Calculated properties

## perovskite SrHfO3 with 1 N for O and 1 F for O in 8 formula units, lowest arrangement found, stress-free, space group P1, pseudocubic axes a ≤ b ≤ c
r²SCAN+rVV10 results
remark: this method missed its lab check
fraction of the a-axis ionic permittivity due to the soft mode: 0.22
soft-mode fraction of the ionic dielectric tensor component ε_ion,bb: 0.14
Δε_soft/ε_ion along c: 0.10